DFT results

Formula	Space group	Case	Method	Remark	Substitution energy [eV]
trigonal TiSnSe4	P3m1, No. 156	Cr(Sn), 1 of 4 replaced	r2SCAN+rVV10	doubtful: it includes the strain energy of another functional's geometry	-0.66
tetragonal Ba2ZrSnO6	P4/mmm, No. 123	In(Sn), 1 of 4 replaced	DFT-PBE	-	2.02
cubic PaSO	F-43m, No. 216	As(S), 1 of 8 replaced	r2SCAN+SOC	-	2.04
Cd2Sn2GeO8	P-1	Cr substituting for Sn, 1 in 4	WC	doubtful: it includes the strain energy of another functional's geometry	-1.36
tetragonal Pt5HgP	P4/mmm, No. 123	Au(Pt) (12-fold site), 1 of 20 replaced	MACE-MPA-0 (machine-learned potential)	-	0.16
hexagonal WN	P-6m2, No. 187	C(N), 1 of 18 replaced	DFT-PBE	doubtful: it includes the strain energy of another functional's geometry	-0.53
rhombohedral ScGa2AlO6	R3, No. 146	Mg(Ga) (site 2 of 2), 1 of 8 replaced	PET-OMat-S (machine-learned potential)	-	-0.67
orthorhombic AlP	Imm2, No. 44	S(P), -1% biaxial strain in the (110) plane, 1/16 doping	DFT-PBE	doubtful: it includes the strain energy of another functional's geometry	0.31
rhombohedral MgPbSn2O6	R3, No. 146	N(O) (3-fold site), 1 of 18 replaced	DFT-PBE	-	4.29
triclinic HfZrTi2Si4	P-1, No. 2	In(Si) (next to 1 Hf, 2 Si, 4 Ti and 2 Zr), 1 of 16 replaced	DFT-PBEsol	-	1.98
trigonal SnGe2SeTe2	P3m1, No. 156	S(Te) (3-fold site), 1 of 8 replaced	MACE-MPA-0 (machine-learned potential)	-	-0.22
TaNbO5	P2/m	P substituting for O (next to 2 Nb), 1 in 20	DFT-PBE	-	6.78